| Compound | Space group | Case | Method | Result | expt. |
|---|---|---|---|---|---|
| HfSi2GeO8 | Cmm2 | at 3 GPa | DFT-HSE06 | calculated direct gap Eg,dir 4.728 eV | - |
| bismuthinite (Bi2S3) | Pnma | uniaxial strain ∥ [001]: -2.4% | HSE06+D3(BJ) | calculated direct gap Eg,dir 1.824 eV; E(ε) − E(0) 2.813 meV/atom; uniaxial stress (tension positive) -1.602 GPa | Bi2S3 (Pnma): smallest direct gap = 1.7 eV (electrodeposited film) |
| orthorhombic InGaAl2P4 | Amm2 | +1% (001) biaxial strain | DFT-PBEsol | calculated direct gap Eg,dir 1.284 eV | - |
| shirokshinite (KNaMg2Si4O10F2) | - | - | DFT-HSE06 | calculated direct gap Eg,dir 7.175 eV | - |
| tetragonal Sr2CdO3 | I4/mmm | at 4 GPa | DFT-HSE06 | calculated direct gap Eg,dir 3.447 eV | - |
| NbOsAs | F-43m | - | HSE12 | calculated direct gap Eg,dir 2.474 eV; Voigt–Reuss–Hill shear modulus 90.49 GPa; Young's modulus (Voigt–Reuss–Hill average) 240.2 GPa; elastic stiffness constant C11 331.2 GPa; elastic stiffness constant C12 181.9 GPa; elastic stiffness constant C44 102.9 GPa | - |
| Mg2Zn3O5 | Cm | on the lattice of Cd2Zn3O5 | r2SCAN0 | calculated direct gap Eg,dir 3.960 eV | Zn0.6Mg0.4O (alloy, wurtzite, P63mc): optical gap = 4.35 eV (film, 298 K, approximate, excitonic absorption edge, barrier layers, optical transmittance) |
| orthorhombic AuI | Cmme | - | r2SCAN+D3(BJ) | calculated direct gap Eg,dir 2.217 eV | - |